When Sr2YbNbO6 (space group P21/c) is calculated with DFT-HSE06, the spin magnetic moment of Yb is 0.98 Bohr magnetons.